Calculated properties

An In atom (neighbours O at 2.05, 2.07, 2.13, 2.30, 2.39 and 2.51 Å; nearest metal Zn at 2.94 Å; 2.57 Å from the defect) at an O vacancy (charge +2; the missing O was bonded to 3 In; nearest metals In at 2.3 Å, In at 2.6 Å, In at 2.7 Å, Ga at 2.8 Å and Ga at 3.1 Å) in amorphous InGaZnO4 (cooled at 3 K/ps) was studied in r2SCAN (remark: not checked against measurements; a learned potential made the glass; without the cell's charged background, about 0.2 eV higher per unit of positive charge; with the core hole its sign may differ), where its initial-state In 1s core-level binding energy shift relative to the In average in the defect-free film equals 0.71 eV and its initial-state ΔBE(In 1s) vs. the same atom without the defect equals 0.90 eV.